Calculated properties

crystal, space group, functional, linear pressure coefficient of E_g [meV/GPa], calculated dE_g/d ln V [eV], bulk modulus [GPa]
Ag2ZnPdF6, P21/c, DFT-r2SCAN, -28.9, 1.80, 62.3